Crystal	Symmetry	Functional	Remark	Enthalpy of mixing ΔH_mix from the Immm end members PbSn₂Te₃ and PbSn₂Se₃ [meV/atom]
Pb2Sn4TeSe5	C2	MS-PBEl	doubtful: it includes the strain energy of another functional's geometry	6.743